First-principles data

Task: estimate the r2SCAN+rVV10 result for La1 S3 Sc1 (#62).
Answer: density 4.11 g/cm³, energy above competing phases -25 meV/atom and cohesive energy 5.95 eV/atom

Task: estimate the r2SCAN result for As3 Pt4 Sr2 (#119).
Answer: share of sunlight that a flat surface absorbs 50 %, plasmonic quality −ε1/ε2 at 633 nm 0.00, reflectance at 633 nm 48 % and transmittance of daylight through a film 10 nm thick 35 %

Q: What does r2SCAN+D4 give for I4 O1 W1 (#87)?
A: The calculated band gap is 0.00 eV.

Q: What does r2SCAN give for P6 Rh7 Yb4 (#229) (remark: the magnetic order is undecided)?
A: The largest atomic moment is 0.43 μB, the magnetisation is 0.08 T, the size of the spin polarisation at Fermi level is 76 % and the lead of parallel spins over the best other order is 3 meV per magnetic atom.